Calculated properties

According to LDA, GaIn2AlN4 in I-4 has a volume per atom of 12.7 Å³/atom.